Simulation summary

Within OFR2, neutral C(i) in Ir7Ga (Fm-3m) (in the gallium-rich limit, using a cell of 32 atoms) (remark: doubtful: it includes the strain energy of another functional's geometry) is found to have a formation energy of 2.51 eV.

Within PET-OMat-S (machine-learned potential), neutral v(Rh) in Zr4RuRh (P4/mmm) (supercell size: 24 atoms, reference: pure elements) is found to have a formation energy of 2.25 eV.

A neutral Rb vacancy in RbBrCl2 (R-3m) (48-atom cell, from the pure elements) was studied in SevenNet-l3i5 (machine-learned potential), where its formation energy equals 3.73 eV.

Within SG4, neutral Ti(Al) in Ti2Pt2Cu2InAl (P-4m2) (supercell size: 32 atoms, reference: pure elements) is found to have a formation energy of 1.03 eV.

Within HSE06, neutral v(Ca) (site 2 of 2) in Ca2Au2PSb (P3m1) (supercell size: 24 atoms, reference: pure elements) (remark: doubtful: it includes the strain energy of another functional's geometry) is found to have a formation energy of 3.10 eV.

Within PBEsol, a neutral V vacancy in VNbO4 (C2/c) (24-atom cell, from the pure elements) is found to have a formation energy of 2.88 eV.

Neutral Va(Se) in Au3VSe4 (P-43m) (supercell size: 32 atoms, reference: pure elements) was studied in LDA (remark: doubtful: it includes the strain energy of another functional's geometry), where its formation energy equals 1.19 eV.

Within r2SCAN, neutral v(Hf) (site 3 of 3) in Hf3Zr3CN3 (P1) (supercell size: 30 atoms, reference: pure elements) is found to have a formation energy of 3.02 eV.

Within HSE06, a neutral N interstitial in La3Ir4P4 (Immm) (33-atom cell, from the pure elements) (remark: doubtful: it includes the strain energy of another functional's geometry) is found to have a formation energy of 0.68 eV.

Neutral v(Hg) in CdHgSeTe (R3m) (supercell size: 28 atoms, reference: pure elements) was studied in PBEsol, where its formation energy equals 1.97 eV.

A neutral Zn-on-Cr antisite in ScZnCrO4 (Imma) (28-atom cell, from the pure elements) was studied in r²SCAN+rVV10, where its formation energy equals 3.12 eV.

Within PET-MAD-S 1.6 (machine-learned potential), a neutral Si vacancy (site 12 of 13) in Sn3Si13 (Cm) (48-atom cell, Si-rich) (remark: doubtful: a label or description may not fit the structure that was computed) is found to have a formation energy of 1.35 eV.

Within PBEsol, neutral Ge(Sc) (site 3 of 3) in Sc5GeSe5 (P-1) (supercell size: 33 atoms, reference: pure elements) (remark: doubtful: it relaxed to a cell whose proportions differ from the given one's by over 8%) is found to have a formation energy of 3.56 eV.

Neutral W(Rh) (next to 10 Rh and 2 W) in WRh5 (P-62m) (in the rhodium-rich limit, using a cell of 36 atoms) was studied in PBEsol, where its formation energy equals 0.78 eV.

Neutral v(Mo) (site 1 of 3) in TiMo3Se5Te3 (P1) (supercell size: 24 atoms, reference: pure elements) was studied in SevenNet-0 (machine-learned potential) (remark: doubtful: it includes the strain energy of another functional's geometry), where its formation energy equals 2.93 eV.

Within r²SCAN+rVV10, neutral Sc(Al) (next to 2 Al, 4 Fe and 6 Sc) in ScFeAl (Amm2) (supercell size: 36 atoms, reference: pure elements) (remark: doubtful: it includes the strain energy of another functional's geometry) is found to have a formation energy of 1.64 eV.

Neutral v(In) (site 3 of 3) in Mg4AgIn5 (P4/mmm) (supercell size: 40 atoms, reference: pure elements) was studied in PBEsol, where its formation energy equals 1.03 eV.

Neutral v(Al) in Ti4Fe5Al (P4/mmm) (supercell size: 40 atoms, reference: pure elements) was studied in r²SCAN+rVV10 (remark: doubtful: it includes the strain energy of another functional's geometry), where its formation energy equals 4.24 eV.

A neutral Ti vacancy (13-fold site) in Ti6FeGe2 (P-62m) (27-atom cell, from the pure elements) was studied in r2SCAN, where its formation energy equals 2.83 eV.

A neutral Sn-on-Pb antisite (site 1 of 2) in Pb3CdSn2S6 (P-1) (36-atom cell, from the pure elements) was studied in HSE06 (remark: doubtful: it includes the strain energy of another functional's geometry), where its formation energy equals 0.41 eV.

Neutral v(Ba) in BaAlGe (P-6m2) (supercell size: 24 atoms, reference: pure elements) was studied in PET-MAD-S 1.6 (machine-learned potential), where its formation energy equals 2.67 eV.

Within PBEsol, neutral v(S) (next to 1 Cd and 3 Zn) in Cd3Zn5S2Te6 (Cm) (supercell size: 32 atoms, reference: pure elements) is found to have a formation energy of 2.85 eV.

Neutral N(i) in Ta2Ge (I4/mcm) (in the tantalum-rich limit, using a cell of 24 atoms) was studied in r²SCAN+SOC, where its formation energy equals -0.40 eV.

Within LDA, neutral v(Zr) (site 2 of 3) in Zr5P2S4 (R-3m) (supercell size: 33 atoms, reference: pure elements) (remark: doubtful: it includes the strain energy of another functional's geometry) is found to have a formation energy of 2.83 eV.